1. TiRu<sub>3</sub>C (Pm-3m, No. 221): r²SCAN formation energy -0.3 eV/atom
2. PbZn3Se2Te2 (Pm): BEEF-vdW formation energy -0.5 eV/atom
3. KCdSbBr<sub>6</sub> (P312, No. 149): LDA formation energy -1.3 eV/atom
4. TiMoNiAu (P4mm): r²SCAN formation energy -0.1 eV/atom
5. As<sub>2</sub>Te<sub>5</sub> (C2/m, No. 12): HSE06+D3(BJ) formation energy 0.1 eV/atom
6. RhPt4Al5 (P4/mmm): HSE (remark: doubtful: it includes the strain energy of another functional's geometry) formation energy -1.1 eV/atom
7. CuAgO<sub>2</sub> (Pmna, No. 53): MACE-MPA-0 (machine-learned potential) formation energy -0.5 eV/atom
8. MgScCo<sub>3</sub>Ni (R3m, No. 160): PET-OMat-S (machine-learned potential) formation energy -0.3 eV/atom
9. ordered InP<sub>0.25</sub>As<sub>0.75</sub> (P-4m2, No. 115): r²SCAN formation energy -0.4 eV/atom
10. InRhF6 (R-3): GGA-PBEsol formation energy -2.0 eV/atom
11. HfSnS<sub>4</sub> (C2/c, No. 15): rVV10 formation energy -1.0 eV/atom
12. Sn<sub>2</sub>Pb<sub>2</sub>SSe<sub>2</sub>Te (Pmm2, No. 25): HSE formation energy -0.4 eV/atom
13. Na<sub>2</sub>Mg<sub>2</sub>PBi (P4mm, No. 99): GGA-PBEsol formation energy -0.5 eV/atom
14. Ba<sub>2</sub>Zn<sub>4</sub>BiP<sub>3</sub> (C222, No. 21): r²SCAN formation energy -0.5 eV/atom
15. Sr2YScNi4Zn2 (C222): OFR2 (remark: doubtful: it includes the strain energy of another functional's geometry) formation energy -0.2 eV/atom
16. K<sub>4</sub>GaI<sub>5</sub> (I4, No. 79): SG4 (remark: doubtful: it includes the strain energy of another functional's geometry) formation energy -1.3 eV/atom